Relaxed structures from a DFT study of K on Ga's site in GaN (P63mc)

They can include metastable forms, forms that only their symmetry keeps from distorting, and reference structures, such as a clean host or a free molecule. Many lattices were held, and may come from another functional. Learned potentials proposed many of the starting structures, and made any amorphous part.

A supercell with the defect (77 Ga, 1 K and 78 N atoms), relaxed in HSE06:
156
Lattice="11.1438 -2.7574 5.1846 -1.592 -8.2721 10.3692 6.3679 -5.5148 -10.3692" pbc="T T T"
N 7.968 -6.436 -8.424
Ga 6.373 -7.346 -7.789
N 6.371 -7.328 -5.853
N 9.552 -7.356 -5.823
N 12.738 -7.349 -5.827
N 4.771 -4.596 -5.809
Ga 6.414 -9.167 -5.182
Ga 9.551 -9.195 -5.177
Ga 4.785 -6.439 -5.191
Ga 7.962 -6.434 -5.175
Ga 11.141 -6.437 -5.183
N 6.649 -9.032 -3.335
N 9.624 -9.189 -3.229
N 12.755 -9.182 -3.24
N 15.927 -9.186 -3.248
N 4.784 -6.445 -3.229
N 8.003 -6.368 -3.228
N 11.153 -6.423 -3.232
N 3.196 -3.696 -3.224
N 6.373 -3.671 -3.228
Ga 7.999 -10.089 -2.616
Ga 11.176 -10.111 -2.594
Ga 14.338 -10.097 -2.62
Ga 9.559 -7.351 -2.604
Ga 15.904 -7.365 -2.57
Ga 6.432 -7.334 -2.611
Ga 12.734 -7.348 -2.596
Ga 4.793 -4.599 -2.593
Ga 7.979 -4.564 -2.588
K 4.63 -10.017 -2.51
N 14.326 -10.078 -0.672
N 6.368 -12.876 -0.639
N 7.968 -10.111 -0.637
N 11.153 -10.111 -0.636
N 3.185 -7.357 -0.644
N 6.372 -7.353 -0.638
N 9.552 -7.35 -0.642
N 12.732 -7.341 -0.643
N 4.778 -4.606 -0.639
N 7.958 -4.589 -0.637
N 11.143 -4.586 -0.637
N 3.194 -1.848 -0.638
N 4.777 -10.114 -0.152
Ga 14.291 -11.928 -0.124
Ga 11.126 -11.95 -0.015
Ga 7.952 -11.948 -0.005
Ga 9.564 -9.187 -0.007
Ga 12.733 -9.174 -0.012
Ga 4.787 -6.437 0.007
Ga 7.967 -6.422 -0.003
Ga 11.139 -6.423 -0.005
Ga 14.326 -6.435 0.011
Ga 3.19 -3.68 -0.002
Ga 6.368 -3.677 0
Ga 1.603 -0.932 -0.009
Ga 4.777 -12.052 0.065
Ga 6.457 -9.146 0.068
N 13.894 -11.701 1.78
N 11.071 -11.938 1.945
N 12.692 -9.138 1.947
N 1.596 -6.434 1.938
N 11.127 -6.426 1.949
N 3.185 -3.679 1.945
N 9.547 -14.71 1.954
N 4.768 -11.974 2.004
N 7.935 -11.945 1.953
N 3.157 -9.178 2.016
N 6.379 -9.186 2.007
N 9.54 -9.186 1.951
N 7.943 -6.452 1.952
N 4.771 -6.44 1.959
N 6.358 -3.683 1.954
N 9.51 -3.736 1.955
Ga 6.369 -12.883 2.613
Ga 9.505 -12.877 2.591
Ga 12.604 -12.896 2.6
Ga 4.771 -10.117 2.603
Ga 7.969 -10.117 2.612
Ga 11.124 -10.099 2.587
Ga 14.289 -9.986 2.6
Ga 3.176 -7.333 2.622
Ga 6.361 -7.345 2.617
Ga 9.543 -7.349 2.589
Ga 12.717 -7.311 2.592
Ga 1.595 -4.597 2.582
Ga 4.768 -4.597 2.593
Ga 7.938 -4.622 2.594
Ga 11.14 -4.587 2.58
Ga 3.181 -1.848 2.594
Ga 6.361 -1.849 2.588
N 14.323 -15.628 4.541
N 9.546 -12.871 4.542
N 12.736 -12.867 4.542
N 11.144 -10.111 4.541
N 9.551 -7.351 4.544
N 12.734 -7.347 4.545
N 1.612 -4.608 4.515
N 4.779 -4.595 4.541
N 7.953 -4.604 4.549
N 11.145 -4.595 4.541
N 6.373 -12.865 4.555
N 1.59 -10.116 4.562
N 4.774 -10.113 4.551
N 7.968 -10.11 4.557
N 3.187 -7.35 4.562
N 6.367 -7.35 4.563
Ga 12.737 -14.715 5.19
Ga 4.778 -11.95 5.188
Ga 7.96 -11.948 5.193
Ga 11.124 -11.947 5.187
Ga 3.183 -9.191 5.189
Ga 6.366 -9.195 5.18
Ga 9.554 -9.183 5.191
Ga 12.725 -9.178 5.182
Ga 1.586 -6.428 5.189
Ga 4.773 -6.426 5.191
Ga 7.962 -6.438 5.195
Ga 11.139 -6.429 5.186
Ga 6.365 -3.676 5.179
Ga 9.547 -3.687 5.172
Ga 14.244 -11.902 5.279
N 12.739 -14.702 7.141
N 11.144 -11.95 7.131
N 7.976 -11.929 7.137
N 3.193 -9.193 7.141
N 6.368 -9.196 7.126
N 9.562 -9.181 7.142
N 1.595 -6.436 7.142
N 4.776 -6.432 7.138
N 11.143 -6.432 7.139
N 7.965 -6.436 7.151
Ga 6.357 -7.363 7.75
Ga 9.551 -12.861 7.781
Ga 12.714 -12.875 7.807
Ga 1.614 -10.131 7.777
Ga 4.78 -10.108 7.777
Ga 7.964 -10.1 7.769
Ga 11.152 -10.111 7.771
Ga -0.002 -7.391 7.754
Ga 3.178 -7.352 7.771
Ga 9.562 -7.352 7.798
N 4.772 -10.112 9.732
N 7.941 -10.114 9.704
N 11.165 -10.119 9.703
N 3.172 -7.356 9.728
N 6.337 -7.364 9.697
N 9.549 -7.347 9.773
Ga 7.958 -11.94 10.376
Ga 11.144 -11.942 10.384
Ga 3.184 -9.193 10.368
Ga 6.369 -9.195 10.357
Ga 9.556 -9.235 10.375
N 9.55 -9.506 12.222
N 11.178 -12.008 12.33
N 6.365 -9.193 12.321
Ga 7.966 -10.165 12.938
